{"compound": "V_O in low-density a-InGaZnO4 (5.53 g/cm³)", "system": "168-atom model no. 1", "method": "HSE06 (relaxed in HSE06) + transition-state theory with r²SCAN prefactors", "remark": "a learned potential made the glass; not checked against measurements", "log10 of the defect's diffusivity in cm²/s (at 100 °C, Fermi level at the conduction band minimum, with trapping at charge 0)": -21.3, "log10 of the defect's diffusivity in cm²/s (at 200 °C, Fermi level at the conduction band minimum, with trapping at charge 0)": -17.1, "log10 of the defect's diffusivity in cm²/s (at 300 °C, Fermi level at the conduction band minimum, with trapping at charge 0)": -14.4, "log10 of the defect's diffusivity in cm²/s (at 400 °C, Fermi level at the conduction band minimum, with trapping at charge 0)": -12.5}